Calculated properties

Within PBEsol (partly with r²SCAN force constants) + T-matrix and Boltzmann transport, a substitutional cobalt dopant (Co_C) in diamond (carbon) (defect charge +1, conc. 1E20 cm-3, temp. 300 K, relaxation-time approx., w/o free-carrier scattering) (remark: the same calculation in r2SCAN missed its lab check on dopants that give free carriers; from a small supercell, whose images affect the defect strongly) is found to have a phonon frequency (below which 50% of the heat is carried) of 9.7 THz and a phonon mean free path (below which 50% of the heat is carried) of 260 nm.